monoclinic Sn4Ge3 (001) (C2/m), 12.3 Å film by r2SCAN -> work function φ 4.29 eV
CuAg3SO (R3m) by PBE -> aggregate compressional wave velocity VP 3.227 km/s, polycrystalline transverse sound velocity 0.662 km/s, Debye temperature from elastic constants 82.27 K
monoclinic Hg4Au3AgTe4I4 (Pm) by PET-OMAD-S (machine-learned potential) -> atomic volume 32.9 Å^3/atom
rhombohedral Ge3Si3N8 (R3), Vac_N (q = 0) (next to 3 Si), 28-atom cell by PBE -> total spin magnetic moment of the cell 1 Bohr magnetons, largest local spin magnetic moment μ_spin 0.096 Bohr magnetons
CuPt-ordered InGaSb2 (R3m), (11-20) surface, 8.9 Å film by LDA -> electron affinity χ 4.10 eV
MoTaS4, free-standing 2D crystal by PBE -> work function φ 5.98 eV
monoclinic ReMo3S4Se4 (Pm) by PBE+D3(BJ) -> a-axis lattice constant 5.543 angstrom, b 3.193 angstrom, unit-cell edge length c 12.46 angstrom, angle β between the conventional lattice vectors a and c 90.58 degrees
PtPdGeSi (P21/m), (010) surface, 5.4 Å film by RPBE -> computed band gap 0.00 eV